{"compound": "rutile magnesium difluoride", "system": "uniaxial strain ∥ [001]: +2%", "method": "LAK", "electron effective mass m* [m_0]": 0.52}
{"compound": "GaBNP", "space_group": "P3m1", "system": "+2.4% equibiaxial strain in (0001)", "method": "GGA-PBE", "electron effective mass m* [m_0]": 0.21}
{"compound": "GaAs (gallium monoarsenide)", "system": "uniaxial strain ∥ [001]: -1.5%", "experimental value": "unstrained GaAs (zincblende, F-43m): electron mass = 0.068 m_e (300 K)", "method": "GGA-PBE", "electron effective mass m* [m_0]": 0.02}
{"compound": "hexagonal trilithium phosphide", "method": "PBEsol+SOC", "electron effective mass m* [m_0]": 0.29}
{"compound": "FeAs2", "space_group": "Pnnm", "method": "GGA-PBEsol", "remark": "doubtful: the gap is so narrow that the bands may be inverted", "electron effective mass m* [m_0]": 1.51}
{"compound": "BN (boron nitride)", "space_group": "Fmm2", "system": "at 2 GPa", "method": "GFN1-xTB (tight binding)", "electron effective mass m* [m_0]": 0.89}
{"compound": "rock-salt strontium monoxide", "space_group": "Fm-3m", "experimental value": "electron mass = 0.77 m_e (polaron, Hall mobility)", "method": "GLLB-SC", "electron effective mass m* [m_0]": 0.58}
{"compound": "Ruddlesden-Popper dibarium stannate", "method": "r2SCAN meta-GGA", "electron effective mass m* [m_0]": 0.40}
{"compound": "AlN (aluminium nitride)", "system": "-2% equibiaxial strain in (0001)", "method": "DFT-LDA", "electron effective mass m* [m_0]": 0.34}
{"compound": "InAl2N3", "space_group": "I-4m2", "system": "(001)-plane biaxial strain: -4.5%, cell clamped out of plane", "method": "optB88-vdW", "electron effective mass m* [m_0]": 0.26}
{"compound": "zinc-blende CdTe", "space_group": "F-43m", "system": "-0.5% biaxial strain in the (001) plane", "experimental value": "unstrained CdTe (zincblende, F-43m): electron mass = 0.11 m_e (300 K)", "method": "GGA-PBEsol", "electron effective mass m* [m_0]": 0.05}
{"compound": "SrS (strontium monosulfide)", "space_group": "Fm-3m", "system": "lattice parameters set to BaS values", "method": "DFT-LDA", "electron effective mass m* [m_0]": 0.46}
{"compound": "Al2PAs", "space_group": "P-4m2", "system": "+1% equibiaxial strain in (001)", "method": "GGA-PBE", "electron effective mass m* [m_0]": 0.29}
{"compound": "InAlP2", "space_group": "P3m1", "system": "-1.6% equibiaxial strain in (0001)", "method": "GLLB-SC", "electron effective mass m* [m_0]": 0.37}
{"compound": "Ga2AlAs3", "space_group": "I-4m2", "system": "uniaxial strain ∥ [100]: +2.25%", "method": "GGA-PBE", "electron effective mass m* [m_0]": 0.06}
{"compound": "ScAlGaN3", "space_group": "P3m1", "method": "r2SCAN meta-GGA", "electron effective mass m* [m_0]": 0.50}